Calculated properties

Task: estimate the ωB97X-D3(BJ) result for gaseous ReO2F2 (name: difluorodioxorhenium).
Answer: centre-to-ligand Re–O distance 1.677 Å, centre-to-ligand Re–F distance 1.865 Å, θ_F-Re-F 87 °, bond angle ∠(F–Re–O) 113 ° and θ_O-Re-O 114 °

Q: What does PBE0-D3(BJ) give for gaseous ReO3H?
A: The d(Re-O), centre to ligand is 1.687 Å, the d(Re-H), centre to ligand is 1.666 Å, the partial charge on the central Re from IAO population analysis is 1.87 e and the q_Bader(Re), central atom is 2.65 e.

Q: What does ωB97X-D3(BJ) give for gaseous ReOF5 (name: pentafluorooxorhenium)?
A: The Re–O interatomic distance is 1.665 Å, the minimum Re–F distance between central atom and ligand is 1.828 Å, the longest centre–ligand distance r_max(Re–F) is 1.881 Å, the narrowest F–Re–F angle is 85 °, the largest F–Re–F bond angle is 171 ° and the smallest ∠(F–Re–O) is 94 °.

Q: What does ωB97X-D3(BJ) give for gaseous Re(OH)3 (name: trihydroxorhenium)?
A: The centre-to-ligand Re–O distance is 1.860 Å and the θ_O-Re-O is 120 °.

Task: estimate the ωB97X-D3(BJ) result for gaseous ReO2Me⁻ (doublet, anion of: methyldioxorhenium).
Answer: centre-to-ligand Re–O distance 1.723 Å, Re–C interatomic distance 2.120 Å, bond angle ∠(C–Re–O) 115 ° and θ_O-Re-O 130 °

Task: estimate the ωB97X-D3(BJ) result for gaseous ReOF3⁺ (doublet, cation of: trifluorooxorhenium).
Answer: Re–O interatomic distance 1.633 Å, minimum Re–F distance between central atom and ligand 1.794 Å, longest centre–ligand distance r_max(Re–F) 1.802 Å, narrowest F–Re–F angle 94 °, largest F–Re–F bond angle 113 ° and smallest ∠(F–Re–O) 107 °

Task: estimate the ωB97X-D3(BJ) result for gaseous ReOF⁺ (quartet, cation of: fluorooxorhenium).
Answer: Re–O interatomic distance 1.641 Å, Re–F interatomic distance 1.812 Å and bond angle ∠(F–Re–O) 138 °

Task: estimate the ωB97X-D3(BJ) result for gaseous ReO2F⁻ (doublet, anion of: fluorodioxorhenium).
Answer: centre-to-ligand Re–O distance 1.715 Å, Re–F interatomic distance 1.925 Å, bond angle ∠(F–Re–O) 118 ° and θ_O-Re-O 124 °